Simulation summary

MgZn7Ni8O16 (R-3m) (temperature: 300, mass of: Mg, mass: 40.1) was studied in Boltzmann equation in r2SCAN+U, with Mg's mass set to 40.1 (remark: without scattering by spins), where its κ$_{lat}$,b(300 K) from r²SCAN+U BTE calculations with the mass of one atomic species changed equals 10.69 W/m·K and its phonon thermal conductivity in the c direction at room temperature from the BTE with r2SCAN+U force constants and an artificial mass for one element equals 11.40 W/m·K.